Q: What does CHGNet 0.3.0 (machine-learned potential) give for Pr2CuO4 [I4/mmm] (-3% uniaxial strain along [100])?
A: The strain energy is 4.684 meV/atom and the axial stress under uniaxial loading (tensile positive) is -3.679 GPa.

Q: What does vdW-DF-cx give for MoSTe [R3m] (+2.4% biaxial strain in the (0001) plane, other dimensions held)?
A: The strain energy is 15.56 meV/atom and the mean biaxial stress (tension positive) is 4.713 GPa.

Task: estimate the SevenNet-l3i5+D3(BJ) (machine-learned potential) result for GaAl6N7 [R3m] (-0.5% biaxial strain in the (0001) plane).
Answer: strain energy 0.810 meV/atom and mean biaxial stress (tension positive) -2.479 GPa

Task: estimate the SevenNet-0 (machine-learned potential) result for hexagonal SnPd$_3$ [P$\bar{6}$m2] (+2.4% biaxial strain in the (0001) plane, other dimensions held).
Answer: strain energy 12.98 meV/atom and mean biaxial stress (tension positive) 4.648 GPa

Q: What does SevenNet-0 (machine-learned potential) give for monoclinic NaRbH$_2$O$_2$ [Pm] (+2% biaxial strain in the (001) plane)?
A: The strain energy is 1.702 meV/atom and the mean biaxial stress (tension positive) is 0.772 GPa.

Q: What does SevenNet-0 (machine-learned potential) give for orthorhombic SnTi$_2$Ba$_3$O$_9$ [Cmmm] (-0.75% biaxial strain in the (010) plane)?
A: The strain energy is 1.553 meV/atom and the mean biaxial stress (tension positive) is -2.457 GPa.

Q: What does GFN1-xTB (tight binding) give for WZ aluminium arsenide (+1.5% biaxial strain in the (0001) plane)?
A: The strain energy is 4.095 meV/atom and the mean biaxial stress (tension positive) is 1.971 GPa.

Task: estimate the PBE+D3(BJ) result for orthorhombic bismuth sulphide [Pnma] (-2% uniaxial strain along [010]).
Answer: strain energy 2.417 meV/atom and axial stress under uniaxial loading (tensile positive) -1.563 GPa